First-principles data

At the PBEsol level, VPd4Si5 [P3m1] shows a formation energy of -0.28 eV/atom. According to PBEsol, Zr2V2C3N [R-3m] has a formation energy of -0.91 eV/atom. At the RPA@r2SCAN level, TiOF2 [P4/mmm] shows a formation energy of -3.25 eV/atom. At the PET-OMat-S (machine-learned potential) level, Sc6CoZn5 [Immm] shows a formation energy of -0.38 eV/atom. According to HSE06, AgNaAl2Te4 [I-4] (remark: doubtful: it includes the strain energy of another functional's geometry) has a formation energy of -0.64 eV/atom. According to optPBE-vdW, ordered LuInSe0.5S2.5 [Cm] (remark: doubtful: it includes the strain energy of another functional's geometry) has a formation energy of -1.35 eV/atom. At the PBEsol level, LiScPdGe [P-43m] shows a formation energy of -0.55 eV/atom. According to PBEsol, NbCo4Pt [F-43m] has a formation energy of -0.23 eV/atom. According to r²SCAN, CeZnGe [P63/mmc] (remark: doubtful) has a formation energy of -0.73 eV/atom. According to SCAN, CaSnC2O6 [R-3] has a formation energy of -1.93 eV/atom. According to WC, L10 CoNi [P4/mmm] (Cmmm symmetry prior to relaxation) (remark: doubtful: it includes the strain energy of another functional's geometry) has a formation energy of 0.00 eV/atom. According to r2SCAN+rVV10, TaCo4Al5 [P4/mmm] has a formation energy of -0.48 eV/atom. At the TM level, Pb4SnSTe4 [I4mm] (remark: doubtful: it includes the strain energy of another functional's geometry) shows a formation energy of -0.37 eV/atom. According to MS1, Mo3Te4 [R-3] has a formation energy of -0.25 eV/atom. At the WC level, Pb4SnSeTe4 [I4/mmm] shows a formation energy of -0.40 eV/atom. According to r2SCAN+D3(BJ), CdPbAs2 [Ama2] has a formation energy of -0.01 eV/atom.